- InGaZnO4 in the amorphous phase, In atom (bonded to 6 O; to 5 O without the defect; 2.60 Å from the defect) at interstitial H (charge +1; as a hydroxyl; nearest metals In at 2.6 Å, In at 2.6 Å, In at 2.8 Å, Ga at 3.3 Å and In at 3.3 Å): r²SCAN (remark: such values missed their lab check, which had only other elements; a learned potential made the glass) indium-115 quadrupolar coupling C_Q 78 MHz, quadrupolar asymmetry 0.68
- wurtzite-structured AlN(0001) thin film with nitrogen-terminated MoN(0001) top and bottom electrodes shorted together, 8 cation planes thick, NiAs-type MoN strained to fit the film, abrupt single-domain model, at the interface that the polarization points toward: r2SCAN+rVV10 (remark: not checked against measurements; an electrode reconstructed) vertical distance between the outermost film cations and the electrode's surface plane 1.81 angstrom, rumpling of the electrode's first atomic plane 0.26 angstrom, Q_Bader/A of the electrode's nearer half -8.18 e/nm², mean Bader charge q_Bader of the film's outermost N -2.34 e, z(outermost N) − z(outermost cations) in the film (z pointing outward) -0.52 angstrom